First-principles data

crystal & case & theory & remark & result \\
\hline
amorphous In-Ga-Zn-O (In:Ga:Zn = 2:1:3) & O atom (bonded to 2 In and 2 Zn; to 1 In and 3 Zn without the defect; 2.97 Å from the defect) at an O vacancy holding one H (charge -1; as H on metal; the missing O was bonded to 1 In and 2 Zn; nearest metals Zn at 1.9 Å, Zn at 2.2 Å, In at 2.4 Å, In at 2.8 Å and Zn at 3.1 Å) & DFT (r2SCAN) & such values missed their lab check; a learned potential made the glass; it may ionize in a larger cell; metals trap two of the electrons, and in HSE06 such forms are almost never as stable as charge +1; the sign means little, as η is near 1 & oxygen-17 quadrupolar coupling C_Q -1.73 MHz; EFG asymmetry parameter η 0.95 \\
amorphous In-Ga-Zn oxide (In:Ga:Zn = 2:1:1) & O atom (bonded to 2 In and 2 Zn; 2.56 Å from the defect) at interstitial H (charge -1; as H on metal; nearest metals Zn at 1.7 Å, Zn at 1.8 Å, In at 2.1 Å, In at 3.1 Å and In at 3.3 Å) & LAK on r2SCAN geometries & such values missed their lab check; a learned potential made the glass; usually not the lowest form at this charge & oxygen-17 quadrupolar coupling C_Q -3.19 MHz \\